With r2SCAN+rVV10, we obtain for pyridine adsorbed on Ge(110), with one H on each top Ge atom (molecular adsorbate, areal density 0.74 nm⁻²) a deformation energy of the surface of 0.01 eV, an E(adsorbate in adsorbed geometry) − E(relaxed free adsorbate) of 0.00 eV, an adsorbate-surface interaction energy relative to the deformed fragments of -0.37 eV and an E_ads,nl (nonlocal dispersion part of the adsorption energy) of -0.24 eV.

Calculations on SF6 adsorbed on amorphous HfO2 with 6.7 F per nm² (coverage 0.84 per nm², intact) with r2SCAN+rVV10 (remark: one small patch, and a learned potential made the glass; the surface is metastable, as it has a lower form) yield a deformation energy of the surface of 0.02 eV, an E(adsorbate in adsorbed geometry) − E(relaxed free adsorbate) of 0.03 eV, an adsorbate-surface interaction energy relative to the deformed fragments of -0.59 eV and an E_ads,nl (nonlocal dispersion part of the adsorption energy) of -0.35 eV.

With r2SCAN+rVV10, we obtain for SiMe3Cl adsorbed on Cu(100), with half a layer of Cl in fourfold hollows (c(2×2)) (molecular adsorbate, areal density 0.99 nm⁻²) a deformation energy of the surface of 0.00 eV, an E(adsorbate in adsorbed geometry) − E(relaxed free adsorbate) of 0.00 eV, an adsorbate-surface interaction energy relative to the deformed fragments of -0.36 eV and an E_ads,nl (nonlocal dispersion part of the adsorption energy) of -0.30 eV.

With r2SCAN+rVV10, we obtain for WCl₅ at the CH₃-terminated Si(111) surface, one CH₃ per topmost Si (molecular adsorbate, areal density 0.87 nm⁻²) (remark: the gap nearly closes, so it's sensitive to the cell and method) a deformation energy of the surface of 0.01 eV, an E(adsorbate in adsorbed geometry) − E(relaxed free adsorbate) of 0.03 eV, an adsorbate-surface interaction energy relative to the deformed fragments of -0.63 eV, an E_ads,nl (nonlocal dispersion part of the adsorption energy) of -0.28 eV, a ΔE_ZPE on adsorption of 0.01 eV and a largest harmonic wavenumber of the adsorbed species of 423 1/cm.

With r2SCAN+rVV10, we obtain for trisilylamine adsorbed on bare In0.5Ga0.5As(110) (coverage 0.69 per nm², intact) (remark: the alloy is an ordered stand-in) a deformation energy of the surface of 0.04 eV, an E(adsorbate in adsorbed geometry) − E(relaxed free adsorbate) of 0.07 eV, an adsorbate-surface interaction energy relative to the deformed fragments of -0.88 eV and an E_ads,nl (nonlocal dispersion part of the adsorption energy) of -0.37 eV.

Calculations on BF₃ on clean Al(111) (molecular adsorbate, areal density 0.91 nm⁻²) with r2SCAN+rVV10 yield a deformation energy of the surface of 0.00 eV, an E(adsorbate in adsorbed geometry) − E(relaxed free adsorbate) of 0.00 eV, an adsorbate-surface interaction energy relative to the deformed fragments of -0.21 eV, an E_ads,nl (nonlocal dispersion part of the adsorption energy) of -0.11 eV, a ΔE_ZPE on adsorption of 0.00 eV and a largest harmonic wavenumber of the adsorbed species of 1439 1/cm.

With r2SCAN+rVV10, we obtain for Zr(NEtMe)4 adsorbed on Si0.5Ge0.5(100), with OH on each dimer's Si and H on its Ge, on alternate sides of the row (molecular adsorbate, areal density 0.41 nm⁻²) (remark: one random arrangement of the alloy; at best metastable, as a reacted form is lower in r2SCAN+rVV10) a deformation energy of the surface of 0.24 eV, an E(adsorbate in adsorbed geometry) − E(relaxed free adsorbate) of 0.40 eV, an adsorbate-surface interaction energy relative to the deformed fragments of -1.73 eV and an E_ads,nl (nonlocal dispersion part of the adsorption energy) of -0.72 eV.

With r2SCAN+rVV10, we obtain for trisilylamine adsorbed on fluorinated bixbyite In2O3(111), with 3.4 bridging F per nm² (molecular adsorbate, areal density 0.56 nm⁻²) (remark: at best metastable, as a reacted form is lower in r2SCAN+rVV10; a bond of the surface opens) a deformation energy of the surface of 0.97 eV, an E(adsorbate in adsorbed geometry) − E(relaxed free adsorbate) of 1.55 eV, an adsorbate-surface interaction energy relative to the deformed fragments of -3.77 eV and an E_ads,nl (nonlocal dispersion part of the adsorption energy) of -0.59 eV.